Calculated properties

Task: estimate the r²SCAN result for substitutional Ta on Sc sites at the Σ5 (310)[001] STGB in L1₂ Al$_3$Sc (areal solute density 0.95 atoms/nm²) (remark: not checked against measurements).
Answer: segregation energy from the same sort of site in bulk Al$_3$Sc (negative if bound) at the most stable site -0.48 eV